Computed values

r²SCAN+rVV10//rev-vdW-DF2 gives MoCl₅(ads) on Mo₅Si₃(110) with Si termination (remark: the same calculation in rev-vdW-DF2 missed its lab check) an adsorption energy ΔE_ads (exothermic negative) of -4.12 eV and a ΔE_f (vs. Mo(s), HCl(g), H₂(g)) of -4.90 eV.
rev-vdW-DF2 predicts that an ordered monolayer of the phosphonic acid C12H11O3P (R-PO(OH)2 → RPO3H* + ½ H2, R = biphenyl-4-yl) on unmodified ruthenium (0001) (remark: not checked against measurements; a small difference, which magnifies errors) has an incremental reaction energy per added molecule (3.17 → 3.97 nm⁻², negative if exothermic) of -3.2 eV and an incremental reaction energy per added molecule (3.97 → 4.54 nm⁻², negative if exothermic) of -2.4 eV.
PBEsol ΔSCF on r²SCAN+rVV10 geometries predicts that an N atom (in C9H17HfN2; bonded to 2 C and Hf, and to Hf of the surface; one of 2 alike) of the adsorbed product of the step HfCp(NMe2)3 → Hf(C5H5)(NMe2)2* + NMe2* on bare monoclinic HfO2(-111) (coverage 0.76 per nm²) (remark: its lab check passed, but had no case like this; the product may have lower forms) has a binding energy E_b of the nitrogen 1s level with respect to the vacuum level of the surface without adsorbates (calibrated to one measured line) of 403.50 eV.
scalar-relativistic r²SCAN gives an isolated Pd⁰–Ag⁰ atom pair (state: lowest found, energy reference: free atoms) (remark: not checked against measurements) an E_int at R = 0.8 Å of 585.4 eV, an E_int at R = 0.9 Å of 356.7 eV, an E_int at R = 1 Å of 227.0 eV, an E_int at R = 1.1 Å of 146.6 eV, an E_int at R = 1.2 Å of 95.59 eV and an E_int at R = 1.3 Å of 61.61 eV.
optB88-vdW//rev-vdW-DF2 predicts that SiBr₄ adsorbate on the silicon-terminated (112) face of tetragonal-phase WSi₂ (remark: the same calculation in rev-vdW-DF2 missed its lab check on binding energies) has a G_ads (harmonic), 10 Pa, 200 °C of 0.63 eV, a G_ads (harmonic), 10 Pa, 300 °C of 0.88 eV and a G_ads (harmonic), 10 Pa, 400 °C of 1.13 eV.
r²SCAN-D4/SMD//B3LYP-D4 predicts that GeH₂(OH)–TeGeH₃ + H₃O⁺(aq) (Ge–Te acid hydrolysis, GeTe cluster model) (reactants plus 3 explicit H2O, etchant conc. 1 M, direct non-adduct route) (remark: this method missed its lab check; the change with temperature is unreliable; probably too high, as the hydronium must stay beside the bond) has a per-bond log10 TST rate (rate in s⁻¹) for 1 M etchant at T = 80 °C of -3.1 and a per-bond log10 TST rate (rate in s⁻¹) for 1 M etchant at T = 160 °C of -1.8.
rev-vdW-DF2 predicts that CH3NC(CH3)(O)NCH2 adsorbed on Co(0001) has a C–C bond distance in the adsorbate of 1.52 Å and a d(C–O) in the adsorbate of 1.35 Å.
DD-RSH-CAM gives vanadium incorporated on the Si sublattice in α-silicon nitride (6c Wyckoff site, 4 N neighbors, mean distance 1.74 Å) a shortest V–N separation, defect charge +1 of 1.77 Å, an off-center displacement of V (charge state +1) of 0.04 Å, a shortest V–N separation, defect charge 0 of 1.81 Å, an off-center displacement of V (charge state 0) of 0.12 Å, a shortest V–N separation, defect charge -1 of 1.89 Å and an off-center displacement of V (charge state -1) of 0.17 Å.
harmonic transition-state theory on RPBE//rev-vdW-DF2 predicts that Al/Ni-terminated NiAl(110): AlH₂(N(CH₃)₂)* -> AlH₂* + N(CH₃)₂* has a log10 of the rate constant of the forward reaction in s⁻¹ at 200 °C of 0.9, a log10 of the rate constant of the forward reaction in s⁻¹ at 300 °C of 3.0, a log10 of the rate constant of the forward reaction in s⁻¹ at 400 °C of 4.5, a log10 of the site-normalized backward rate constant in s⁻¹ at unit coverages, 300 °C of 9.6 and a log10 of the reaction probability per incident gas molecule at 300 °C of -3.5.
r²SCAN+rVV10 gives the reaction Si-N + NH3 → Si-NH2 + H-N of one molecule with one Si-N bond in hydrogenated silicon-rich silicon nitride (SRN, a-SiN:H, H atomic fraction 13%) represented by Si₅₂N₅₆H₁₆ (at one 1.75 Å bond picked for a low transition state, with the attacked Si bonded to 3 N and 1 Si, and the leaving N to 1 H and 2 Si at angles of 109° and 123° to the bond) (remark: barely checked against measurements; the glass is a bond-switching model; probably about 0.2 eV too low, to judge by coupled cluster on molecules; the attacked bond doesn't fully break) a TS energy (relative to the isolated molecule and bare glass) of 0.26 eV and a barrier to reaction from the molecule's energetically most favourable state beside the bond of 1.21 eV.
r²SCAN+rVV10 predicts that the etch step (*O)3SiH + HF(g) + H2O(g) → (*O)3SiF + H2(g) + H2O(g) (HF replacing H, with H2O as the proton's relay) on α-cristobalite SiO2(101) with 4.9 Si-H per nm² (simulation cell of 1.63 nm²) (remark: charges from the smooth valence density) has a Bader charge on the reacting Si in the TS of 3.19 e, a Bader charge on the reacting F in the TS of -0.84 e and a Bader charge on the reacting O in the TS of -1.27 e.
ωB97M-V//ωB97X-D3(BJ) predicts that the gas-phase dissociation FeF(CO)2⁺ → Fe(CO)2⁺ + F (remark: not checked against measurements) has a reaction energy for dissociation at 0 K of 3.91 eV.